| Crystal | Symmetry | System | Theory | Result |
|---|---|---|---|---|
| Cu₂MgGeTe₄ | No. 121 | - | r2SCAN+rVV10 | calculated bandgap 0.4 eV |
| MoMnC | No. 10 | - | DFT-r2SCAN | G-modulus 110 GPa; Young's modulus 282 GPa |
| rutile-type RuO₂ | - | - | r2SCAN+Gutzwiller | quasiparticle mass renormalisation m*/m_DFT within the Gutzwiller approximation (GA) 1.09; RMS local magnetic moment along one axis on the most magnetic site (Gutzwiller approximation) 1.46 Bohr magnetons |
| GeB2Se5 | C2 | - | r2SCAN+rVV10 | net spin moment 0.0 μB/atom |
| Ba₂Mn₂Be₂As₂Te₃ | No. 119 | - | r2SCAN+rVV10 | maximum local magnetic moment 3.90 Bohr magnetons; μ_0M_s 0.00 T; energy gain of the FM state over the most stable alternative spin configuration -465 meV per magnetic atom |
| (10-14) ScTi₄Mn₂ surface | No. 166 | - | DFT-r2SCAN | E_vac − E_F 3.2 eV |
| Cu3GeSi2O9 | Pmma | double counting: following, bands: r2scan, kelvin: 600 | r2SCAN+DMFT at 600 K | relative DMFT spectral weight of the magnetic ions at the poorer gap edge (taken as 0 for no gap or a gap set by a wide band) 54 % |
| Mg2ZrB4O10 | Pc | - | DFT-r2SCAN | net spin moment 0.0 μB/atom |